Relaxed structures from a DFT study of these cases:
- a 2-atom Zn cluster on a free monolayer of MoS2, with one top S in 16 missing
- a single Zn adatom on a free monolayer of MoS2, with one top S in 16 missing
- a 3-atom Zn cluster on a free monolayer of MoS2, with one top S in 16 missing
- a 4-atom Zn cluster on a free monolayer of MoS2, with one top S in 16 missing
- a 5-atom Zn cluster on a free monolayer of MoS2, with one top S in 16 missing
- a 6-atom Zn cluster on a free monolayer of MoS2, with one top S in 16 missing

They can include metastable forms and reference structures, such as a clean host or a free molecule. Learned potentials proposed many of the starting structures, and made any amorphous part.

A slab (Mo16S31Zn, net moment 2 μB), relaxed in r2SCAN+rVV10 with the first atom held:
48
Lattice="12.6927 0 0 -6.3464 10.9922 0 0 0 21.7" pbc="T T F"
S 1.587 0.916 2.052
S 4.754 0.891 2.093
S 7.925 0.891 2.093
S 11.091 0.915 2.051
S -0.007 3.64 2.087
S 3.168 3.637 2.087
S 6.339 3.636 2.093
S 9.511 3.637 2.087
S -1.591 6.385 2.087
S 1.578 6.385 2.087
S 4.736 6.367 2.051
S 7.943 6.367 2.051
S -3.156 9.129 2.051
S -0.007 9.136 2.087
S 3.142 9.128 2.051
S 6.34 9.133 2.085
Mo -0.007 1.795 3.63
Mo 3.163 1.808 3.642
Mo 6.34 1.806 3.648
Mo 9.516 1.807 3.642
Mo -1.595 4.553 3.642
Mo 1.582 4.553 3.642
Mo 4.75 4.556 3.641
Mo 7.929 4.556 3.641
Mo -3.19 7.307 3.629
Mo -0.007 7.304 3.642
Mo 3.176 7.307 3.629
Mo 6.34 7.261 3.577
Mo -1.594 10.046 3.641
Mo 1.581 10.046 3.641
Mo -4.732 10.07 3.576
Mo 4.718 10.07 3.576
S 1.562 0.864 5.186
S 4.75 0.888 5.198
S 7.929 0.888 5.197
S 11.116 0.864 5.186
S -0.007 3.63 5.189
S 3.165 3.639 5.2
S 6.339 3.641 5.198
S 9.514 3.639 5.199
S -1.6 6.39 5.189
S 1.587 6.39 5.189
S 4.767 6.414 5.186
S 7.912 6.414 5.186
S -3.212 9.132 5.185
S -0.007 9.132 5.199
S 3.199 9.132 5.185
Zn 6.339 9.134 5.416

A slab (Mo16S31Zn, net moment 2 μB), relaxed in PBEsol with the first atom held:
48
Lattice="12.6927 0 0 -6.3464 10.9922 0 0 0 21.7" pbc="T T F"
S 1.587 0.916 2.052
S 4.751 0.898 2.087
S 7.923 0.898 2.087
S 11.087 0.918 2.052
S -0.009 3.645 2.081
S 3.165 3.645 2.08
S 6.337 3.645 2.087
S 9.508 3.645 2.08
S -1.597 6.394 2.081
S 1.578 6.394 2.081
S 4.738 6.376 2.052
S 7.936 6.376 2.052
S -3.16 9.14 2.052
S -0.009 9.144 2.08
S 3.141 9.14 2.052
S 6.337 9.142 2.1
Mo -0.009 1.801 3.618
Mo 3.161 1.817 3.629
Mo 6.337 1.814 3.634
Mo 9.513 1.817 3.629
Mo -1.598 4.561 3.627
Mo 1.579 4.561 3.627
Mo 4.746 4.563 3.629
Mo 7.928 4.563 3.629
Mo -3.194 7.316 3.619
Mo -0.009 7.312 3.627
Mo 3.175 7.317 3.618
Mo 6.337 7.265 3.578
Mo -4.73 10.08 3.578
Mo -1.594 10.054 3.629
Mo 1.576 10.054 3.629
Mo 4.711 10.081 3.577
S 1.564 0.878 5.168
S 4.749 0.897 5.176
S 7.925 0.897 5.176
S 11.11 0.879 5.168
S -0.009 3.638 5.166
S 3.16 3.648 5.178
S 6.337 3.648 5.176
S 9.513 3.648 5.179
S -1.602 6.397 5.167
S 1.584 6.397 5.166
S 4.76 6.415 5.168
S 7.914 6.415 5.168
S -3.205 9.14 5.168
S -0.009 9.138 5.179
S 3.187 9.14 5.168
Zn 6.336 9.143 5.394

A slab (Mo16S31Zn, net moment 2 μB), relaxed in rev-vdW-DF2 with the first atom held:
48
Lattice="12.6927 0 0 -6.3464 10.9922 0 0 0 21.7" pbc="T T F"
S 1.587 0.916 2.052
S 4.753 0.901 2.088
S 7.924 0.902 2.088
S 11.09 0.919 2.053
S -0.008 3.648 2.081
S 3.167 3.648 2.081
S 6.338 3.648 2.088
S 9.509 3.648 2.081
S -1.595 6.398 2.082
S 1.58 6.398 2.082
S 4.741 6.382 2.054
S 7.936 6.382 2.054
S -3.162 9.143 2.053
S -0.008 9.147 2.081
S 3.146 9.143 2.053
S 6.338 9.146 2.097
Mo -0.007 1.803 3.638
Mo 3.162 1.819 3.648
Mo 9.515 1.82 3.649
Mo -1.596 4.564 3.647
Mo 1.58 4.564 3.647
Mo 4.748 4.566 3.649
Mo 7.928 4.567 3.649
Mo -3.193 7.32 3.639
Mo -0.008 7.315 3.647
Mo 3.177 7.32 3.639
Mo 6.338 7.275 3.599
Mo -4.733 10.08 3.598
Mo -1.594 10.057 3.649
Mo 1.578 10.058 3.649
Mo 4.717 10.082 3.598
Mo 6.338 1.817 3.654
S 1.565 0.882 5.208
S 4.75 0.9 5.215
S 7.926 0.9 5.215
S 11.112 0.883 5.208
S -0.008 3.642 5.206
S 3.162 3.65 5.217
S 6.338 3.651 5.216
S 9.514 3.651 5.217
S -1.6 6.4 5.207
S 1.584 6.4 5.206
S 4.761 6.418 5.209
S 7.915 6.418 5.209
S -3.204 9.143 5.209
S -0.008 9.142 5.217
S 3.188 9.143 5.209
Zn 6.338 9.146 5.462

A slab (Mo16S31Zn2, net moment 2 μB), relaxed in r2SCAN+rVV10 with the first atom held:
49
Lattice="12.6927 0 0 -6.3464 10.9922 0 0 0 21.7" pbc="T T F"
S 1.587 0.916 2.052
S 4.729 6.368 2.035
S 7.948 6.369 2.033
S -3.162 9.136 2.042
S 3.146 9.134 2.043
S 4.752 0.897 2.087
S 7.924 0.896 2.086
S 11.092 0.915 2.051
S -0.006 3.64 2.08
S 3.168 3.641 2.081
S 6.338 3.639 2.085
S 9.51 3.641 2.078
S -1.591 6.389 2.075
S 1.577 6.388 2.078
S -0.008 9.143 2.08
S 6.339 9.133 2.051
Mo 6.339 7.272 3.548
Mo -0.006 1.801 3.626
Mo 3.166 1.814 3.638
Mo 6.339 1.809 3.642
Mo 9.513 1.814 3.634
Mo -1.594 4.557 3.632
Mo 1.58 4.557 3.634
Mo 4.751 4.563 3.634
Mo 7.928 4.563 3.63
Mo -3.189 7.311 3.616
Mo -0.007 7.307 3.632
Mo 3.176 7.311 3.618
Mo -4.752 10.055 3.565
Mo -1.599 10.051 3.634
Mo 1.585 10.051 3.633
Mo 4.737 10.055 3.563
S 1.564 0.853 5.172
S 4.751 0.89 5.192
S 7.928 0.891 5.191
S 11.112 0.856 5.17
S -0.008 3.636 5.185
S 3.166 3.649 5.194
S 6.34 3.649 5.189
S 9.512 3.649 5.19
S -1.603 6.396 5.178
S 1.587 6.397 5.18
S 4.772 6.431 5.173
S 7.907 6.429 5.169
S -3.225 9.134 5.174
S -0.008 9.136 5.19
S 3.209 9.136 5.175
Zn 6.34 8.985 5.523
Zn 6.317 10.701 7.198

A slab (Mo16S31Zn2, net moment 2 μB), relaxed in r2SCAN+rVV10 with the first atom held:
49
Lattice="12.6927 0 0 -6.3464 10.9922 0 0 0 21.7" pbc="T T F"
S 1.587 0.916 2.052
S 4.731 6.374 2.037
S 7.948 6.374 2.038
S -3.159 9.137 2.044
S 3.148 9.138 2.045
S 4.755 0.899 2.087
S 7.926 0.9 2.088
S 11.092 0.916 2.055
S -0.007 3.644 2.081
S 3.168 3.644 2.08
S 6.34 3.643 2.086
S 9.51 3.643 2.082
S -1.589 6.39 2.079
S 1.575 6.391 2.078
S -0.006 9.145 2.083
S 6.34 9.136 2.052
Mo -0.006 1.805 3.627
Mo 3.167 1.817 3.635
Mo 6.34 1.814 3.644
Mo 9.511 1.817 3.638
Mo -1.594 4.559 3.636
Mo 1.581 4.559 3.635
Mo 4.751 4.567 3.632
Mo 7.928 4.567 3.633
Mo -3.187 7.315 3.619
Mo -0.007 7.311 3.635
Mo 3.174 7.315 3.618
Mo 6.339 7.279 3.552
Mo -4.751 10.056 3.564
Mo -1.598 10.055 3.635
Mo 1.585 10.055 3.636
Mo 4.741 10.055 3.567
S 1.567 0.856 5.171
S 4.751 0.894 5.192
S 7.927 0.893 5.194
S 11.114 0.856 5.172
S -0.006 3.638 5.187
S 3.168 3.651 5.191
S 6.339 3.654 5.19
S 9.511 3.652 5.193
S -1.6 6.398 5.181
S 1.587 6.398 5.181
S 4.771 6.434 5.171
S 7.907 6.434 5.173
S -3.225 9.139 5.176
S -0.007 9.14 5.192
S 3.212 9.138 5.175
Zn 6.353 8.969 5.541
Zn 6.3 10.747 7.131

A slab (Mo16S31Zn2, net moment 2 μB), relaxed in r2SCAN+rVV10 with the first atom held:
49
Lattice="12.6927 0 0 -6.3464 10.9922 0 0 0 21.7" pbc="T T F"
S 1.587 0.916 2.052
S 11.093 0.917 2.049
S 4.729 6.37 2.033
S 7.949 6.37 2.033
S -3.161 9.136 2.042
S 3.145 9.135 2.039
S 6.34 9.133 2.048
S 4.753 0.897 2.084
S 7.926 0.897 2.084
S -0.007 3.642 2.078
S 3.168 3.641 2.078
S 6.339 3.641 2.082
S 9.511 3.641 2.078
S -1.589 6.388 2.074
S 1.574 6.388 2.074
S -0.008 9.143 2.08
Mo 6.339 7.275 3.547
Mo -0.008 1.804 3.624
Mo 3.168 1.816 3.634
Mo 6.34 1.811 3.639
Mo 9.513 1.815 3.632
Mo -1.595 4.558 3.632
Mo 1.58 4.557 3.632
Mo 4.751 4.565 3.629
Mo 7.928 4.565 3.628
Mo -3.188 7.312 3.615
Mo -0.008 7.309 3.63
Mo 3.173 7.312 3.613
Mo -4.754 10.054 3.562
Mo -1.599 10.053 3.632
Mo 1.584 10.053 3.632
Mo 4.737 10.055 3.559
S 1.567 0.855 5.168
S 4.753 0.891 5.189
S 7.928 0.891 5.189
S 11.113 0.851 5.168
S -0.008 3.637 5.184
S 9.511 3.649 5.188
S 3.168 3.651 5.189
S 6.34 3.651 5.186
S -1.602 6.397 5.177
S 1.587 6.397 5.177
S 4.771 6.432 5.168
S 7.907 6.432 5.167
S -3.226 9.136 5.171
S -0.007 9.137 5.188
S 3.212 9.136 5.171
Zn 6.317 8.963 5.533
Zn 6.441 10.737 7.123

A slab (Mo16S31Zn2, net moment 2 μB), relaxed in PBEsol with the first atom held:
49
Lattice="12.6927 0 0 -6.3464 10.9922 0 0 0 21.7" pbc="T T F"
S 1.587 0.916 2.052
S 4.733 6.377 2.036
S 7.944 6.377 2.036
S -3.162 9.142 2.041
S 3.146 9.142 2.042
S 4.752 0.901 2.08
S 7.925 0.902 2.08
S 11.09 0.918 2.052
S -0.008 3.642 2.075
S 3.167 3.646 2.073
S 6.338 3.646 2.079
S 9.509 3.647 2.073
S -1.592 6.393 2.07
S 1.576 6.393 2.071
S -0.008 9.148 2.074
S 6.338 9.137 2.064
Mo -0.008 1.805 3.617
Mo 3.166 1.821 3.623
Mo 6.338 1.816 3.627
Mo 9.51 1.822 3.623
Mo -1.595 4.561 3.619
Mo 1.579 4.561 3.619
Mo 4.749 4.568 3.618
Mo 7.928 4.569 3.618
Mo -3.189 7.317 3.605
Mo -0.008 7.313 3.617
Mo 3.174 7.317 3.606
Mo 6.339 7.276 3.552
Mo -4.747 10.06 3.561
Mo -1.598 10.056 3.621
Mo 1.582 10.057 3.621
Mo 4.731 10.062 3.56
S 1.569 0.861 5.152
S 4.752 0.896 5.169
S 7.924 0.896 5.169
S 11.106 0.862 5.151
S -0.008 3.641 5.164
S 3.166 3.655 5.17
S 6.338 3.655 5.166
S 9.511 3.655 5.169
S -1.601 6.4 5.157
S 1.585 6.4 5.157
S 4.767 6.43 5.152
S 7.91 6.43 5.152
S -3.218 9.138 5.155
S -0.008 9.14 5.168
S 3.203 9.139 5.155
Zn 6.341 9.011 5.489
Zn 6.314 10.771 7.111

A slab (Mo16S31Zn2, net moment 2 μB), relaxed in rev-vdW-DF2 with the first atom held:
49
Lattice="12.6927 0 0 -6.3464 10.9922 0 0 0 21.7" pbc="T T F"
S 1.587 0.916 2.052
S 4.755 0.898 2.088
S 7.924 0.898 2.088
S 11.092 0.915 2.052
S -0.007 3.645 2.083
S 3.168 3.648 2.082
S 6.34 3.645 2.089
S 9.511 3.648 2.082
S -1.593 6.394 2.082
S 1.579 6.394 2.082
S 4.738 6.378 2.05
S 7.941 6.379 2.051
S -3.16 9.14 2.052
S -0.007 9.147 2.085
S 3.147 9.14 2.052
S 6.34 9.139 2.075
Mo -0.006 1.802 3.639
Mo 3.164 1.817 3.646
Mo 9.515 1.817 3.646
Mo -1.594 4.561 3.648
Mo 1.581 4.561 3.648
Mo 4.75 4.566 3.648
Mo 7.929 4.566 3.648
Mo -3.19 7.317 3.638
Mo -0.007 7.312 3.647
Mo 3.176 7.317 3.637
Mo 6.339 7.281 3.589
Mo -4.744 10.069 3.589
Mo 4.731 10.067 3.589
Mo 6.34 1.814 3.656
Mo -1.596 10.056 3.651
Mo 1.583 10.056 3.65
S 1.569 0.867 5.197
S 4.749 0.897 5.216
S 7.93 0.897 5.216
S 11.111 0.866 5.196
S -0.007 3.636 5.21
S 3.164 3.648 5.216
S 9.514 3.648 5.216
S 6.34 3.651 5.216
S -1.599 6.399 5.207
S 1.585 6.399 5.207
S 4.767 6.425 5.204
S 7.912 6.424 5.204
S -3.215 9.141 5.206
S -0.007 9.139 5.218
S 3.202 9.141 5.205
Zn 6.344 9.091 5.52
Zn 6.301 10.318 7.674

A slab (Mo16S31Zn3), relaxed in r2SCAN+rVV10 with the first atom held:
50
Lattice="12.6927 0 0 -6.3464 10.9922 0 0 0 21.7" pbc="T T F"
S 1.587 0.916 2.052
S 6.349 9.131 2.028
S 4.757 0.901 2.128
S 7.914 0.9 2.144
S 11.078 0.857 2.103
S -0.038 3.634 2.097
S 3.163 3.646 2.112
S 6.335 3.641 2.138
S 9.483 3.635 2.127
S -1.627 6.391 2.097
S 1.538 6.386 2.084
S 4.744 6.37 2.069
S 7.877 6.401 2.096
S -3.173 9.139 2.062
S -0.014 9.148 2.11
S 3.157 9.154 2.082
Mo -0.013 1.778 3.635
Mo 3.143 1.802 3.649
Mo 1.549 4.556 3.647
Mo -3.219 7.326 3.636
Mo 3.149 7.298 3.623
Mo 6.24 7.368 3.599
Mo 4.794 9.949 3.614
Mo -4.787 10.073 3.55
Mo 6.33 1.821 3.702
Mo 9.511 1.796 3.682
Mo -1.617 4.562 3.663
Mo 4.747 4.571 3.679
Mo 7.902 4.575 3.683
Mo -0.04 7.309 3.654
Mo -1.614 10.049 3.658
Mo 1.579 10.046 3.68
S 1.526 0.788 5.197
S 11.136 0.787 5.191
S 4.72 0.874 5.237
S 7.933 0.884 5.242
S -0.034 3.615 5.2
S 9.505 3.649 5.235
S 3.132 3.651 5.199
S -1.642 6.403 5.205
S 1.566 6.39 5.198
S 4.726 6.47 5.223
S 7.844 6.488 5.18
S -0.03 9.129 5.221
S 3.224 9.095 5.215
S -3.283 9.151 5.172
S 6.332 3.663 5.253
Zn 2.989 1.483 7.031
Zn 3.273 5.783 7.104
Zn 3.179 3.61 8.172

A slab (Mo16S31Zn3, net moment 2 μB), relaxed in r2SCAN+rVV10 with the first atom held:
50
Lattice="12.6927 0 0 -6.3464 10.9922 0 0 0 21.7" pbc="T T F"
S 1.587 0.916 2.052
S 6.331 9.145 2.014
S 4.767 0.906 2.113
S 7.932 0.907 2.114
S 11.084 0.914 2.067
S 6.348 3.648 2.118
S 9.502 3.647 2.104
S -0.005 3.663 2.093
S 3.178 3.656 2.102
S -1.594 6.39 2.087
S 1.589 6.389 2.093
S 4.757 6.38 2.064
S 7.936 6.374 2.058
S -3.164 9.133 2.054
S 0.002 9.143 2.095
S 3.159 9.14 2.06
Mo -4.788 10.034 3.547
Mo -0.01 1.81 3.609
Mo 3.166 1.82 3.647
Mo -3.193 7.305 3.625
Mo -0.003 7.306 3.648
Mo 3.187 7.316 3.633
Mo 6.362 7.336 3.562
Mo -1.593 10.049 3.638
Mo 4.77 10.041 3.566
Mo 6.357 1.821 3.672
Mo 9.52 1.824 3.665
Mo -1.604 4.566 3.652
Mo 1.593 4.565 3.657
Mo 4.763 4.574 3.664
Mo 7.928 4.576 3.666
Mo 1.592 10.057 3.652
S 1.542 0.817 5.146
S 11.129 0.839 5.193
S 4.743 0.885 5.209
S 7.942 0.89 5.218
S -0.016 3.645 5.193
S 3.171 3.651 5.221
S 6.345 3.664 5.223
S 9.514 3.658 5.225
S -1.605 6.406 5.193
S 1.6 6.409 5.195
S 4.811 6.476 5.178
S 7.89 6.468 5.189
S -3.265 9.147 5.18
S -0.006 9.135 5.207
S 3.242 9.137 5.179
Zn -0.239 1.894 6.928
Zn -2.936 10.775 7.042
Zn 1.581 0.903 8.123

A slab (Mo16S31Zn3, net moment 2 μB), relaxed in r2SCAN+rVV10 with the first atom held:
50
Lattice="12.6927 0 0 -6.3464 10.9922 0 0 0 21.7" pbc="T T F"
S 1.587 0.916 2.052
S 11.086 0.927 2.043
S 3.131 9.135 2.043
S 6.334 9.142 2.05
S 4.749 0.902 2.105
S 7.909 0.904 2.106
S 3.166 3.643 2.095
S 6.33 3.643 2.105
S 9.501 3.65 2.091
S -0.01 3.652 2.081
S -1.596 6.392 2.085
S 1.57 6.388 2.081
S 4.738 6.374 2.052
S 7.934 6.378 2.057
S -3.166 9.137 2.057
S -0.019 9.145 2.091
Mo 0 1.806 3.618
Mo 3.153 1.812 3.65
Mo 9.514 1.819 3.64
Mo -1.597 4.56 3.641
Mo 1.575 4.561 3.642
Mo 7.92 4.568 3.649
Mo -3.192 7.313 3.629
Mo -0.01 7.309 3.641
Mo 3.173 7.303 3.618
Mo 6.336 7.302 3.574
Mo 1.573 10.049 3.64
Mo -4.765 10.06 3.574
Mo -1.605 10.055 3.649
Mo 4.733 10.066 3.55
Mo 6.325 1.819 3.665
Mo 4.745 4.569 3.65
S 1.544 0.851 5.182
S 4.732 0.893 5.21
S 7.936 0.889 5.206
S 11.13 0.862 5.158
S -0.009 3.634 5.186
S 3.154 3.649 5.206
S 6.33 3.661 5.211
S 9.512 3.651 5.204
S -1.605 6.397 5.189
S 1.586 6.396 5.186
S 4.772 6.443 5.183
S 7.898 6.442 5.186
S -3.238 9.137 5.186
S -0.015 9.135 5.204
S 3.209 9.128 5.158
Zn 6.403 9.102 5.609
Zn 9.23 0.142 7.404
Zn 5.029 9.896 7.408

A slab (Mo16S31Zn3), relaxed in r2SCAN+rVV10 with the first atom held:
50
Lattice="12.6927 0 0 -6.3464 10.9922 0 0 0 21.7" pbc="T T F"
S 1.587 0.916 2.052
S -3.158 9.141 2.046
S 6.347 9.143 2.022
S 4.763 0.906 2.113
S 7.919 0.91 2.125
S 11.086 0.887 2.08
S -0.028 3.639 2.087
S 9.492 3.648 2.113
S 3.17 3.655 2.096
S 6.341 3.656 2.123
S -1.608 6.395 2.087
S 1.551 6.397 2.078
S 4.755 6.39 2.068
S 7.896 6.41 2.084
S -0.012 9.153 2.097
S 3.142 9.156 2.057
Mo -4.766 10.054 3.541
Mo -0.005 1.794 3.631
Mo 3.152 1.808 3.629
Mo 1.555 4.565 3.634
Mo -3.196 7.332 3.627
Mo -0.029 7.319 3.645
Mo 3.156 7.319 3.614
Mo 6.279 7.381 3.598
Mo 4.762 9.98 3.578
Mo -1.608 10.053 3.646
Mo 6.337 1.832 3.684
Mo 9.515 1.809 3.664
Mo -1.606 4.568 3.652
Mo 4.755 4.582 3.662
Mo 7.912 4.586 3.67
Mo 1.578 10.055 3.661
S 1.534 0.787 5.181
S 11.133 0.8 5.171
S 4.731 0.881 5.217
S 7.938 0.895 5.221
S -0.022 3.627 5.192
S 3.14 3.66 5.179
S 6.34 3.673 5.234
S 9.512 3.656 5.219
S -1.624 6.408 5.194
S 1.576 6.398 5.188
S 4.745 6.479 5.208
S 7.873 6.493 5.175
S -3.264 9.147 5.17
S -0.022 9.138 5.209
S 3.223 9.118 5.197
Zn 3.015 1.526 6.943
Zn 3.274 5.77 7.04
Zn 3.168 3.618 8.108

A slab (Mo16S31Zn3, net moment 2 μB), relaxed in r2SCAN+rVV10 with the first atom held:
50
Lattice="12.6927 0 0 -6.3464 10.9922 0 0 0 21.7" pbc="T T F"
S 1.587 0.916 2.052
S 11.091 0.933 2.028
S 7.944 6.393 2.025
S -3.159 9.146 2.025
S 3.142 9.151 2.027
S 6.349 9.15 1.984
S 4.754 0.91 2.1
S 7.911 0.92 2.085
S -0.005 3.659 2.063
S 3.176 3.652 2.092
S 6.341 3.657 2.099
S 9.511 3.66 2.069
S -1.581 6.4 2.056
S 1.58 6.404 2.061
S 4.752 6.397 2.05
S -0.009 9.156 2.069
Mo 6.371 7.351 3.534
Mo -4.775 10.029 3.535
Mo 4.766 10.062 3.516
Mo -0.02 1.822 3.607
Mo 3.158 1.813 3.634
Mo 9.516 1.826 3.621
Mo -1.59 4.575 3.621
Mo 1.571 4.58 3.627
Mo 4.761 4.588 3.633
Mo 7.938 4.593 3.626
Mo -3.176 7.32 3.597
Mo -0.005 7.32 3.62
Mo 3.164 7.336 3.606
Mo -1.603 10.05 3.626
Mo 1.582 10.068 3.621
Mo 6.336 1.828 3.657
S 11.124 0.837 5.144
S 3.241 9.169 5.144
S 1.508 0.788 5.156
S 4.745 0.87 5.2
S 7.946 0.899 5.183
S -0.017 3.649 5.172
S 3.142 3.673 5.193
S 6.371 3.686 5.2
S 9.526 3.662 5.181
S -1.598 6.41 5.166
S 1.584 6.421 5.172
S 4.823 6.529 5.154
S 7.909 6.481 5.152
S -3.252 9.132 5.153
S -0.003 9.142 5.182
Zn 2.905 1.405 6.941
Zn 4.99 5.015 6.942
Zn 3.964 3.201 8.051

A slab (Mo16S31Zn3, net moment 2 μB), relaxed in r2SCAN+rVV10 with the first atom held:
50
Lattice="12.6927 0 0 -6.3464 10.9922 0 0 0 21.7" pbc="T T F"
S 1.587 0.916 2.052
S 11.085 0.929 2.047
S 3.132 9.137 2.047
S 4.751 0.904 2.107
S 7.911 0.906 2.112
S 3.167 3.645 2.092
S 6.333 3.643 2.107
S -0.011 3.656 2.079
S 9.502 3.652 2.094
S -1.596 6.395 2.088
S 1.568 6.391 2.079
S 4.74 6.377 2.052
S 7.936 6.382 2.062
S -3.165 9.138 2.062
S -0.018 9.148 2.094
S 6.335 9.144 2.055
Mo 0 1.81 3.616
Mo 3.154 1.814 3.648
Mo 9.515 1.822 3.644
Mo -1.597 4.563 3.643
Mo 1.576 4.564 3.639
Mo 4.746 4.572 3.648
Mo -3.192 7.316 3.634
Mo -0.01 7.311 3.643
Mo 3.172 7.305 3.616
Mo 6.335 7.305 3.576
Mo -4.766 10.063 3.577
Mo 1.573 10.051 3.644
Mo 4.734 10.068 3.556
Mo 6.325 1.822 3.669
Mo 7.92 4.571 3.652
Mo -1.605 10.058 3.652
S 1.545 0.857 5.181
S 4.73 0.897 5.212
S 7.939 0.89 5.212
S 11.135 0.865 5.161
S -0.006 3.638 5.186
S 3.155 3.651 5.203
S 6.329 3.665 5.212
S 9.513 3.655 5.207
S -1.602 6.398 5.192
S 1.587 6.396 5.186
S 4.77 6.443 5.181
S 7.897 6.445 5.189
S -3.24 9.14 5.189
S -0.015 9.136 5.207
S 3.212 9.127 5.161
Zn 6.404 9.103 5.617
Zn 9.266 0.124 7.314
Zn 5.052 9.885 7.44

A slab (Mo16S31Zn3, net moment 2 μB), relaxed in r2SCAN+rVV10 with the first atom held:
50
Lattice="12.6927 0 0 -6.3464 10.9922 0 0 0 21.7" pbc="T T F"
S 1.587 0.916 2.052
S 11.086 0.929 2.047
S 3.133 9.137 2.048
S 4.75 0.906 2.108
S 7.909 0.907 2.113
S 3.165 3.645 2.092
S 6.332 3.643 2.107
S -0.011 3.656 2.08
S 9.502 3.652 2.095
S -1.596 6.395 2.09
S 1.569 6.392 2.08
S 4.74 6.378 2.051
S 7.937 6.383 2.063
S -3.165 9.138 2.063
S -0.019 9.148 2.094
S 6.334 9.144 2.056
Mo -0.001 1.81 3.617
Mo 3.153 1.814 3.648
Mo 9.514 1.823 3.644
Mo -1.597 4.564 3.644
Mo 1.575 4.564 3.641
Mo 4.746 4.572 3.647
Mo -3.192 7.316 3.635
Mo -0.011 7.312 3.643
Mo 3.172 7.306 3.617
Mo 6.335 7.307 3.577
Mo -4.766 10.062 3.577
Mo 1.572 10.052 3.644
Mo 4.734 10.069 3.557
Mo 6.324 1.823 3.672
Mo 7.919 4.572 3.652
Mo -1.606 10.059 3.652
S 1.546 0.857 5.181
S 4.729 0.896 5.213
S 7.94 0.89 5.212
S 11.135 0.865 5.162
S -0.007 3.638 5.187
S 3.156 3.652 5.202
S 6.328 3.668 5.212
S 9.512 3.655 5.207
S -1.602 6.399 5.192
S 1.585 6.398 5.187
S 4.771 6.442 5.18
S 7.897 6.446 5.19
S -3.24 9.141 5.19
S -0.015 9.137 5.207
S 3.213 9.128 5.162
Zn 6.404 9.104 5.618
Zn 9.262 0.126 7.314
Zn 5.05 9.886 7.439

A slab (Mo16S31Zn3, net moment 1 μB), relaxed in PBEsol with the first atom held:
50
Lattice="12.6927 0 0 -6.3464 10.9922 0 0 0 21.7" pbc="T T F"
S 1.587 0.916 2.052
S 11.08 0.945 2.021
S 7.92 6.413 2.029
S -3.178 9.173 2.029
S 3.136 9.171 2.022
S 6.342 9.165 2.004
S 4.746 0.924 2.097
S 7.902 0.936 2.078
S -0.009 3.674 2.06
S 3.169 3.669 2.095
S 6.334 3.675 2.097
S 9.5 3.678 2.062
S -1.599 6.421 2.051
S 1.575 6.418 2.06
S 4.761 6.415 2.053
S -0.02 9.173 2.062
Mo 6.368 7.37 3.548
Mo -4.782 10.039 3.548
Mo 4.75 10.084 3.509
Mo -0.025 1.826 3.589
Mo 3.152 1.829 3.629
Mo 6.331 1.843 3.643
Mo 9.508 1.843 3.606
Mo -1.601 4.592 3.604
Mo 1.567 4.593 3.621
Mo 4.754 4.603 3.629
Mo 7.93 4.61 3.618
Mo -3.198 7.344 3.585
Mo -0.016 7.337 3.604
Mo 3.167 7.356 3.589
Mo -1.612 10.066 3.618
Mo 1.573 10.083 3.607
S 1.517 0.817 5.136
S 11.114 0.858 5.123
S -0.027 3.659 5.146
S -1.612 6.428 5.141
S 1.579 6.441 5.146
S 4.812 6.525 5.136
S 7.902 6.492 5.146
S -3.255 9.15 5.146
S 3.229 9.185 5.123
S 4.741 0.887 5.18
S 7.94 0.914 5.162
S 3.14 3.685 5.188
S 6.364 3.698 5.18
S 9.52 3.677 5.159
S -0.01 9.156 5.16
Zn 2.943 1.369 6.986
Zn 5.049 5.013 6.986
Zn 4.038 3.167 8.14

A slab (Mo16S31Zn3), relaxed in rev-vdW-DF2 with the first atom held:
50
Lattice="12.6927 0 0 -6.3464 10.9922 0 0 0 21.7" pbc="T T F"
S 1.587 0.916 2.052
S 11.075 0.913 2.037
S 4.763 6.415 2.049
S 7.893 6.42 2.047
S -3.199 9.191 2.046
S 3.16 9.189 2.037
S 6.339 9.166 2.006
S 4.736 0.926 2.089
S 7.917 0.925 2.074
S -0.019 3.676 2.068
S 3.167 3.668 2.096
S 6.326 3.68 2.089
S 9.494 3.674 2.075
S -1.613 6.428 2.068
S 1.567 6.423 2.068
S -0.022 9.178 2.076
Mo -0.027 1.813 3.604
Mo 6.337 1.838 3.639
Mo 9.507 1.834 3.638
Mo -1.611 4.592 3.634
Mo 1.569 4.591 3.64
Mo 7.914 4.604 3.644
Mo -0.022 7.344 3.635
Mo -3.223 7.357 3.613
Mo 3.177 7.36 3.603
Mo 6.326 7.382 3.584
Mo -4.813 10.068 3.583
Mo -1.617 10.081 3.645
Mo 1.579 10.087 3.638
Mo 4.784 10.062 3.568
Mo 3.15 1.832 3.662
Mo 4.749 4.602 3.661
S 1.516 0.853 5.186
S 4.752 0.915 5.214
S 7.927 0.92 5.21
S 11.126 0.856 5.176
S -0.025 3.654 5.185
S 3.146 3.681 5.227
S 6.345 3.674 5.213
S 9.507 3.675 5.207
S -1.626 6.435 5.188
S 1.583 6.439 5.185
S 4.779 6.505 5.186
S 7.872 6.491 5.189
S -3.273 9.175 5.191
S -0.015 9.166 5.208
S 3.235 9.172 5.176
Zn 3.069 0.523 7.603
Zn 5.633 5.213 7.633
Zn 4.401 2.836 7.954
